crystal & case & functional & remark & C_Q (e²qQ/h) of ⁷¹Ga [MHz] \\
\hline
non-crystalline Ga-Zn oxide of metal composition Ga:Zn = 5:1 & Ga atom (bonded to 4 O; 3.74 Å from the defect) at interstitial H (charge -1; as a hydroxyl; nearest metals Ga at 2.4 Å, Zn at 2.5 Å, Zn at 2.5 Å, Ga at 2.6 Å and Ga at 2.7 Å) & LAK on r2SCAN geometries & such values missed their lab check; a learned potential made the glass; metals trap two of the electrons; includes a lasting rearrangement of the glass & 10.4 \\